| Formula | Case | Method | Remark | Result |
|---|---|---|---|---|
| low-density a-InGaZnO4 model with ρ = 5.24 g·cm⁻³ | O atom (bonded to 1 In, 1 Ga and 2 Zn; 3.82 Å from the defect) at an O vacancy holding two H (charge +2; as one H on metal and a hydroxyl; the missing O was bonded to 1 In, 1 Ga and 1 Zn; nearest metals Ga at 1.6 Å, Zn at 2.0 Å, Zn at 3.0 Å, In at 3.0 Å and In at 3.6 Å) | DFT-r2SCAN | such values missed their lab check; a learned potential made the glass | ¹⁷O quadrupolar coupling constant C_Q 2.41 MHz; asymmetry η_Q of the quadrupole coupling tensor 0.40 |
| ionization equilibrium [VO(O2)2(H2O)]⁻ ⇌ H⁺ + [VO(O2)2(OH)]²⁻ in water | ligand, in any protonation state: peroxide | ωB97M-V/SMD//B3LYP-D4 with no outer waters and a literature proton hydration energy | this method missed its lab check; the method's mean absolute error on like measurements is 4.1 log units | −log₁₀ K_a (T = 25 °C) 7.8; Δ_rG° at 25 °C 44.5 kJ/mol |